formula	space group	case	functional	result
MnFe<sub>4</sub>Co<sub>2</sub>Ni	I4/mmm	-	DFT-r2SCAN	electronic density of states near the Fermi level (within about 0.2 eV) 0.580 states/eV per atom; spin polarization near E<sub>F</sub> -41.17 %; isotropic shear modulus μ (Hill approximation) 94.38 GPa; E<sub>Hill</sub> 241.2 GPa; c<sub>11</sub> 267.9 GPa; c<sub>12</sub> 140.2 GPa
Hf<sub>5</sub>Mn<sub>4</sub>Cu	P4/mmm	uniaxial strain ε = +2.4% along [110]	SOGGA	electronic density of states near the Fermi level (within about 0.2 eV) 1.207 states/eV per atom; maximum local spin moment 0.000 μ_B
In<sub>2</sub>Al<sub>2</sub>PAs<sub>3</sub>	Cmmm	-	LAK	electronic density of states near the Fermi level (within about 0.2 eV) 0.436 states/eV per atom
MnCo5Ga2	I4/mmm	-	DFT (LDA)	electronic density of states near the Fermi level (within about 0.2 eV) 0.952 states/eV per atom; spin polarization near E<sub>F</sub> -42.41 %; maximum local spin moment 2.603 μ_B
RePd5	Cmmm	+2.4% biaxial strain in the (001) plane, other dimensions held	r2SCAN+SOC	electronic density of states near the Fermi level (within about 0.2 eV) 0.880 states/eV per atom; strain-induced change in total energy 22.90 meV/atom; average in-plane normal stress (+ tensile, − compressive) 9.581 GPa
BaSrCdLaTe<sub>4</sub>	P2/m	-	MS0	electronic density of states near the Fermi level (within about 0.2 eV) 0.547 states/eV per atom
tetragonal Ca3 Ce1 Pd4	P4/mmm	-	PBEsol+SOC	electronic density of states near the Fermi level (within about 0.2 eV) 1.123 states/eV per atom; maximum local spin moment 0.461 μ_B; largest absolute orbital contribution to an atom's magnetic moment 0.363 μ_B
W3Sn	Pm-3n	-	DFT (LDA)	electronic density of states near the Fermi level (within about 0.2 eV) 0.523 states/eV per atom